Relaxed structures from a DFT study of Si2Cl6 adsorbed on aminated monoclinic HfO2(001), with 3.8 bridging NH2 and 3.8 bridging OH per nm²

They can include metastable forms and reference structures, such as a clean host or a free molecule. Learned potentials proposed many of the starting structures, and made any amorphous part.

A slab (Cl6H24Hf32N8O64Si2), relaxed in r2SCAN+rVV10 with the first 40 atoms held:
136
Lattice="10.179 0 0 0 10.3684 0 0 0 33" pbc="T T F"
H 4.284 1.05 5.001
H 9.373 1.047 5
H 4.287 6.232 5
H 9.374 6.232 5.001
H 3.098 2.048 5.49
H 8.188 2.046 5.488
H 3.101 7.231 5.486
H 8.187 7.23 5.488
N 3.767 1.36 5.815
N 8.857 1.359 5.814
N 3.769 6.543 5.813
N 8.856 6.543 5.814
O 4.429 3.962 6.258
O 9.518 3.962 6.258
O 4.428 9.146 6.258
O 9.518 9.146 6.258
H 0.518 0.019 6.366
H 5.608 0.019 6.365
H 0.519 5.203 6.365
H 5.607 5.203 6.369
O 1.145 0.739 6.639
O 6.234 0.739 6.64
O 1.146 5.925 6.638
O 6.234 5.923 6.642
Hf 2.993 4.974 7.156
Hf 8.082 4.974 7.157
Hf 2.992 10.159 7.157
Hf 8.082 10.158 7.157
Hf 5.071 2.413 7.383
Hf 10.161 2.412 7.382
Hf 5.071 7.597 7.383
Hf 10.16 7.596 7.383
O 1.775 3.385 7.637
O 6.864 3.384 7.637
O 1.775 8.568 7.637
O 6.864 8.569 7.637
O 3.574 1.24 8.471
O 8.664 1.239 8.471
O 3.574 6.424 8.47
O 8.663 6.423 8.471
O 4.04 3.901 8.775
O 9.131 3.897 8.775
O 4.039 9.08 8.765
O 9.128 9.079 8.769
O 0.781 1.693 9.325
O 5.87 1.698 9.331
O 0.784 6.874 9.329
O 5.864 6.881 9.34
Hf 2.461 2.782 9.655
Hf 7.551 2.783 9.659
Hf 2.47 7.955 9.654
Hf 7.555 7.958 9.653
Hf 4.7 0.218 10.099
Hf 9.779 0.224 10.101
Hf 4.702 5.403 10.123
Hf 9.796 5.403 10.112
O 1.333 4.313 10.369
O 6.418 4.317 10.362
O 1.315 9.478 10.351
O 6.415 9.489 10.354
O 3.13 1.331 11.027
O 8.211 1.335 11.045
O 3.116 6.515 11.092
O 8.22 6.516 11.053
O 3.628 3.842 11.327
O 8.72 3.844 11.332
O 3.624 9.009 11.305
O 8.708 9.02 11.32
O 5.418 0.849 12.01
O 0.336 0.864 11.99
O 5.419 6.033 12.04
O 0.349 6.054 12.02
Hf 2.063 10.147 12.221
Hf 2.063 4.949 12.291
Hf 7.162 4.951 12.286
Hf 7.139 10.125 12.261
Hf 4.317 2.418 12.702
Hf 9.374 2.395 12.713
Hf 4.269 7.572 12.739
Hf 9.349 7.568 12.711
O 0.939 3.411 12.968
O 6.037 3.423 12.983
O 5.958 8.637 13.015
O 0.863 8.681 13.036
O 2.735 1.282 13.565
O 7.796 1.267 13.601
O 7.793 6.463 13.625
O 2.652 6.455 13.75
O 3.16 9.135 13.831
O 3.242 3.975 13.901
O 8.309 3.953 13.924
O 8.257 9.114 13.884
O 4.971 1.829 14.732
O 10.065 1.766 14.699
O 10.041 7.001 14.71
O 4.899 7.027 14.756
Hf 1.697 2.693 14.904
Hf 1.606 8.007 14.912
Hf 6.796 2.742 14.965
Hf 6.744 7.937 14.987
Hf 3.772 0.202 15.163
Hf 8.831 0.19 15.22
Hf 3.779 5.388 15.317
Hf 8.828 5.42 15.315
O 0.512 4.345 15.538
O 5.607 4.456 15.549
O 0.524 9.637 15.701
O 5.621 9.651 15.671
H 6.216 5.181 15.899
H 1.057 5.019 15.981
H 1.163 10.361 15.981
H 6.245 10.363 15.978
O 2.312 1.153 16.081
O 7.413 1.21 16.127
O 7.275 6.375 16.107
O 2.11 6.371 16.354
N 3.014 8.947 16.415
N 2.973 3.706 16.472
N 8.06 8.973 16.533
N 8 3.809 16.565
H 3.736 3.063 16.666
H 3.761 8.325 16.71
H 8.672 3.142 16.928
H 8.733 8.292 16.875
H 2.429 3.694 17.325
H 2.566 9.264 17.266
H 7.483 4.147 17.37
H 7.541 9.276 17.35
Cl 9.879 6.315 17.827
Cl 4.346 6.202 17.928
Si 2.043 6.323 18.02
Cl 0.594 2.988 18.842
Cl 2 8.002 19.224
Si 1.73 4.546 19.571
Cl 3.482 3.714 20.205
Cl 0.756 5.303 21.185

A slab (Cl6H24Hf32N8O64Si2), relaxed in r2SCAN+rVV10 with the first 40 atoms held:
136
Lattice="10.179 0 0 0 10.3684 0 0 0 33" pbc="T T F"
H 4.284 1.05 5.001
H 9.373 1.047 5
H 4.287 6.232 5
H 9.374 6.232 5.001
H 3.098 2.048 5.49
H 8.188 2.046 5.488
H 3.101 7.231 5.486
H 8.187 7.23 5.488
N 3.767 1.36 5.815
N 8.857 1.359 5.814
N 3.769 6.543 5.813
N 8.856 6.543 5.814
O 4.429 3.962 6.258
O 9.518 3.962 6.258
O 4.428 9.146 6.258
O 9.518 9.146 6.258
H 0.518 0.019 6.366
H 5.608 0.019 6.365
H 0.519 5.203 6.365
H 5.607 5.203 6.369
O 1.145 0.739 6.639
O 6.234 0.739 6.64
O 1.146 5.925 6.638
O 6.234 5.923 6.642
Hf 2.993 4.974 7.156
Hf 8.082 4.974 7.157
Hf 2.992 10.159 7.157
Hf 8.082 10.158 7.157
Hf 5.071 2.413 7.383
Hf 10.161 2.412 7.382
Hf 5.071 7.597 7.383
Hf 10.16 7.596 7.383
O 1.775 3.385 7.637
O 6.864 3.384 7.637
O 1.775 8.568 7.637
O 6.864 8.569 7.637
O 3.574 1.24 8.471
O 8.664 1.239 8.471
O 3.574 6.424 8.47
O 8.663 6.423 8.471
O 4.041 3.898 8.769
O 9.125 3.894 8.777
O 4.042 9.079 8.772
O 9.127 9.083 8.775
O 0.779 1.695 9.327
O 5.876 1.688 9.329
O 0.78 6.877 9.329
O 5.871 6.876 9.327
Hf 2.465 2.775 9.649
Hf 7.554 2.776 9.664
Hf 2.463 7.962 9.656
Hf 7.551 7.965 9.657
Hf 4.709 0.214 10.111
Hf 9.787 0.227 10.113
Hf 4.694 5.409 10.104
Hf 9.785 5.407 10.11
O 1.319 4.298 10.36
O 6.41 4.301 10.364
O 1.325 9.498 10.351
O 6.415 9.48 10.386
O 3.134 1.332 11.04
O 3.132 6.519 11.041
O 8.214 6.524 11.044
O 8.207 1.337 11.081
O 3.621 3.839 11.316
O 8.71 3.843 11.344
O 3.631 9.024 11.326
O 8.716 9.038 11.329
O 0.339 0.871 12.01
O 5.432 0.856 12.015
O 0.337 6.05 12.003
O 5.434 6.051 12.012
Hf 2.052 4.945 12.256
Hf 7.142 4.945 12.261
Hf 2.058 10.129 12.264
Hf 7.161 10.145 12.302
Hf 4.265 2.383 12.693
Hf 9.371 2.386 12.749
Hf 4.304 7.591 12.72
Hf 9.384 7.603 12.698
O 5.987 3.436 13.007
O 0.867 3.493 13.039
O 0.926 8.61 12.978
O 6.009 8.649 13.048
O 2.704 1.27 13.597
O 2.726 6.453 13.593
O 7.813 6.461 13.599
O 7.763 1.271 13.722
O 3.185 3.925 13.884
O 8.243 3.934 13.934
O 3.203 9.121 13.89
O 8.326 9.139 13.915
O 4.966 1.791 14.696
O 10.056 1.812 14.688
O 10.059 6.976 14.713
O 4.96 7.022 14.75
Hf 1.677 2.75 14.992
Hf 6.679 2.788 14.958
Hf 1.711 7.919 14.956
Hf 6.787 7.938 14.982
Hf 3.757 0.198 15.235
Hf 3.738 5.398 15.208
Hf 8.858 5.425 15.173
Hf 8.9 0.216 15.321
O 5.654 4.528 15.53
O 0.574 9.621 15.534
O 0.455 4.426 15.736
O 5.622 9.593 15.699
H 6.265 5.229 15.898
H 1.152 10.309 15.95
O 2.342 1.226 16.105
H 1.088 5.121 16.057
O 7.431 6.345 16.131
O 2.294 6.396 16.114
H 6.16 10.198 16.243
O 7.363 1.251 16.296
N 2.942 3.843 16.517
N 8.1 8.93 16.513
N 2.961 8.995 16.547
N 7.998 3.62 16.747
H 3.603 3.14 16.831
H 8.819 8.255 16.756
H 9.009 3.53 16.876
H 3.625 8.317 16.903
H 7.686 4.384 17.346
H 2.456 4.145 17.356
H 7.673 9.182 17.405
H 2.436 9.32 17.353
Cl 9.801 1.196 17.668
Si 7.544 1.95 17.879
Cl 5.464 2.611 17.922
Cl 7.006 0.159 19.009
Cl 9.761 4.511 19.272
Si 8.329 3.087 19.822
Cl 6.857 4.148 20.77
Cl 9.238 1.888 21.192

A slab (Cl6H24Hf32N8O64Si2), relaxed in r2SCAN+rVV10 with the first 40 atoms held:
136
Lattice="10.179 0 0 0 10.3684 0 0 0 33" pbc="T T F"
H 4.284 1.05 5.001
H 9.373 1.047 5
H 4.287 6.232 5
H 9.374 6.232 5.001
H 3.098 2.048 5.49
H 8.188 2.046 5.488
H 3.101 7.231 5.486
H 8.187 7.23 5.488
N 3.767 1.36 5.815
N 8.857 1.359 5.814
N 3.769 6.543 5.813
N 8.856 6.543 5.814
O 4.429 3.962 6.258
O 9.518 3.962 6.258
O 4.428 9.146 6.258
O 9.518 9.146 6.258
H 0.518 0.019 6.366
H 5.608 0.019 6.365
H 0.519 5.203 6.365
H 5.607 5.203 6.369
O 1.145 0.739 6.639
O 6.234 0.739 6.64
O 1.146 5.925 6.638
O 6.234 5.923 6.642
Hf 2.993 4.974 7.156
Hf 8.082 4.974 7.157
Hf 2.992 10.159 7.157
Hf 8.082 10.158 7.157
Hf 5.071 2.413 7.383
Hf 10.161 2.412 7.382
Hf 5.071 7.597 7.383
Hf 10.16 7.596 7.383
O 1.775 3.385 7.637
O 6.864 3.384 7.637
O 1.775 8.568 7.637
O 6.864 8.569 7.637
O 3.574 1.24 8.471
O 8.664 1.239 8.471
O 3.574 6.424 8.47
O 8.663 6.423 8.471
O 4.037 3.894 8.772
O 9.129 3.897 8.77
O 4.045 9.083 8.772
O 9.122 9.077 8.795
O 0.782 1.686 9.324
O 5.874 1.694 9.327
O 0.785 6.872 9.319
O 5.869 6.88 9.329
Hf 2.46 7.967 9.646
Hf 2.464 2.773 9.655
Hf 7.559 2.775 9.654
Hf 7.543 7.966 9.673
Hf 4.718 0.219 10.111
Hf 9.789 0.225 10.118
Hf 4.696 5.402 10.103
Hf 9.781 5.416 10.105
O 1.312 4.298 10.363
O 6.408 4.296 10.359
O 1.317 9.483 10.365
O 6.439 9.505 10.379
O 3.147 1.334 11.042
O 3.126 6.523 11.037
O 8.218 6.53 11.049
O 8.213 1.335 11.065
O 3.618 3.844 11.329
O 8.712 3.843 11.319
O 3.624 9.028 11.314
O 8.722 9.05 11.412
O 0.36 0.885 11.994
O 5.446 0.862 12.024
O 5.429 6.046 11.994
O 0.337 6.07 12.003
Hf 2.036 4.928 12.265
Hf 7.15 4.945 12.255
Hf 2.065 10.141 12.268
Hf 7.172 10.16 12.326
Hf 4.285 2.392 12.716
Hf 9.375 2.397 12.715
Hf 4.251 7.562 12.668
Hf 9.403 7.593 12.759
O 0.888 3.463 13.032
O 5.974 3.483 13.039
O 6.001 8.611 12.96
O 0.913 8.658 13.034
O 2.724 1.26 13.602
O 2.702 6.437 13.591
O 7.789 6.455 13.606
O 7.818 1.301 13.657
O 3.176 3.907 13.905
O 8.284 3.956 13.89
O 3.229 9.106 13.892
O 8.264 9.152 14.115
O 4.969 1.812 14.718
O 10.062 1.789 14.685
O 4.946 6.948 14.677
O 10.098 6.965 14.714
Hf 6.678 7.907 14.852
Hf 1.687 2.721 15.005
Hf 6.76 2.765 14.973
Hf 1.72 7.928 14.976
Hf 3.806 0.192 15.239
Hf 3.721 5.359 15.22
Hf 8.845 5.417 15.225
Hf 8.906 0.332 15.435
O 0.502 4.438 15.662
O 5.602 4.469 15.706
O 0.553 9.552 15.68
O 5.72 9.569 15.685
H 6.314 10.358 15.937
H 1.122 5.14 15.985
O 2.371 1.193 16.1
O 7.258 1.186 16.141
H 6.184 5.138 16.112
O 2.326 6.393 16.132
H 1.138 10.236 16.084
O 7.541 6.64 16.154
N 8.033 3.856 16.53
N 3.032 8.975 16.549
N 2.952 3.807 16.561
H 3.619 3.124 16.901
H 8.726 3.193 16.883
H 3.702 8.292 16.886
H 8.208 8.055 16.998
N 8.438 9.038 17.24
H 7.498 4.119 17.35
H 2.425 4.112 17.372
H 9.446 9.065 17.398
H 2.544 9.309 17.374
Cl 9.828 1.237 17.705
Cl 4.683 1.205 18.191
Si 7.634 9.436 18.742
Cl 6.12 8.028 18.866
Si 6.386 0.963 19.336
Cl 7.276 2.769 19.583
Cl 8.928 9.122 20.29
Cl 5.7 0.415 21.184
